DFT results

trigonal ordered WS1.5Se0.5 in P3m1, arsenic substituting for sulfur (As_S) (site 3 of 3), 1 out of 12
functional: PBE+D3(BJ)
theoretical maximum gap around the Fermi energy: 0.688 eV
theoretical HOMO-LUMO gap: 0.000 eV

monoclinic ZrSnN2Cl2 in C2/m, free-standing 2D crystal, thickness of 2 layers
functional: LAK
electron affinity χ: 5.51 eV

orthorhombic ordered Mg0.6Zn0.4O(010) in Immm, d_slab = 8.6 Å
functional: r²SCAN
electron affinity χ: 2.18 eV

orthorhombic Ta2O5(010) in Pmmn, d_slab = 6.5 Å
functional: HSE06@PBE
electron affinity χ: 3.03 eV
measured: Ta2O5 (phase not stated): electron affinity 3.3 eV

rhombohedral ordered CdS0.75Te0.25 in R-3m, gallium substituting for cadmium (Ga_Cd) (next to 6 S), 1 out of 16
functional: MACE-MPA-0 (machine-learned potential)
substitutional energy: 0.36 eV

hexagonal ZrS2 in P6_3/mmc, free-standing 2D crystal, 1L
functional: PBE+D3(BJ)
electron affinity χ: 5.88 eV

CdZnSe2 in Cm, (010) surface, 10.3 Å film
functional: GGA-PBEsol
surface formation energy: 0.31 J/m^2

tetragonal Ag2AlGaSe4 in I-4, neutral aluminum-on-silver antisite (Al_Ag) (site 2 of 2), 40-atom host supercell, chemical potentials taken from the elemental phases
functional: PET-OMat-S (machine-learned potential)
formation enthalpy: 0.69 eV